DFT results

1. bare Si0.5Ge0.5(100) with buckled dimers (p(2×2)), etch step (*Ge)(*GeCl)(*Si)SiCl → the surface without it + SiCl2(g) (SiCl2 leaving, with its neighbour's Cl; once the site has reacted with 1 Cl2), 1.22 nm² cell: r2SCAN+rVV10 (remark: its k-points omit Γ, so the gap may be too wide; one random arrangement of the alloy) highest occupied orbital energy of the initial slab on the absolute vacuum scale -5.67 eV, lowest unoccupied level of the slab relative to the vacuum level before reaction -5.00 eV
2. α-cristobalite SiO2(101) with 4.9 single silanols per nm², reaction La-O-H* + GaMe3 → La-O-GaMe2* + CH4 (next cycle's ligand exchange; following O-H* + LaCp3 → O-La(C5H5)2* + CpH and then O-La(C5H5)2* + H2O → O-La(C5H5)(OH)* + CpH and then O-La(C5H5)(OH)* + H2O → O-La(OH)2* + CpH; the grafted La is bonded to two O and two OH of the surface), 1.63 nm² cell: r2SCAN+rVV10 (remark: the starting surface has a lower form) ε_HOMO of the product slab relative to the vacuum level after removal of any volatile product -6.11 eV, vacuum-aligned lowest empty level of the slab after reaction and purge of any gaseous product -1.29 eV, outward dipole moment change Δμ per cell after the reaction step, relative to the surface before it, excluding any gas-phase product 0.09 e Å
3. bare wurtzite ZnO(10-10), etch step SOCl2(g) → Cl (on 2 Zn) + SOCl (on 1 O and 1 Zn), with the surface's Zn-O formed, and Zn-O parted (SOCl2 breaking its S-Cl bond), 1.34 nm² cell: r2SCAN+rVV10 highest occupied orbital energy of the initial slab on the absolute vacuum scale -5.91 eV, lowest unoccupied level of the slab relative to the vacuum level before reaction -4.68 eV
4. clean Si(001)-2×1, strained by +1.5% in its plane, neutral P atom on Si's site, 2.44 nm² cell: r2SCAN+rVV10 (remark: its k-points omit Γ, so the gap may be too wide; the reference's carrier lies at the surface, so it depends on that one's depth) highest occupied level of the slab (with P in the sixth atomic layer, relative to vacuum) -5.02 eV, lowest unoccupied level of the slab (with P in the sixth atomic layer, relative to vacuum) -4.89 eV, highest occupied level of the slab (with P in the ninth atomic layer, relative to vacuum) -5.01 eV, lowest unoccupied level of the slab (with P in the ninth atomic layer, relative to vacuum) -4.89 eV